r2SCAN+rVV10 predicts that MgHgTe2 (space group I-42d) has a net spin moment of 0.00 μB per atom.
r²SCAN predicts that SnKS2 (space group R-3m) has a net spin moment of 0.00 μB per atom.